First-principles data

| Formula | Case | Method | Remark | Result |
|---|---|---|---|---|
| a free-standing (112) film of 6 cation layers cut from tetragonal (P42/nmc) Hf0.5Zr0.5O2 | indexed on a 3.6 × 3.6 × 5.2 Å cell, Hf and Zr in alternate planes, bare | HSE06 on r2SCAN+rVV10 geometries | not checked against measurements; the film left that phase as it relaxed, and what it became depends on the search | surface excess energy per unit area relative to the parent crystal, averaged over both sides 1.427 J/m²; total energy relative to the bulk m-phase (P21/c) 669.1 meV per cation; vacuum-level difference ΔE$_{vac}$ between the two sides (absolute value) 0.01 eV |
| unsupported 8-cation-layer (011) slab cleaved from ferroelectric o-ZrO$_2$ (Pca21) | polar axis c, with 3 × (O replaced by NH) on each face per 38 Å² cell | HSE06 on r2SCAN+rVV10 geometries | not checked against measurements; includes the effect of the field from its faces' net charge; it may have no barrier to the lower form; only metastable | excess energy normalised to surface area, averaged over both sides, taking the crystal and free NH$_3$ and H$_2$O at 0 K as zero 2.771 J/m²; total energy referenced to the monoclinic (P21/c) bulk crystal and isolated NH$_3$ and H$_2$O at T = 0 K 880.6 meV per cation |
| freestanding (100)-oriented tetragonal HfO$_2$ (P42/nmc) thin film with a thickness of 4 cation layers | indexed on a 3.6 × 3.6 × 5.2 Å cell, bare | LDA on r2SCAN+rVV10 geometries | not checked against measurements; the film left that phase as it relaxed, and what it became depends on the search | surface excess energy per unit area relative to the parent crystal, averaged over both sides 1.383 J/m²; total energy relative to the bulk m-phase (P21/c) 908.1 meV per cation; vacuum-level difference ΔE$_{vac}$ between the two sides (absolute value) 0.00 eV |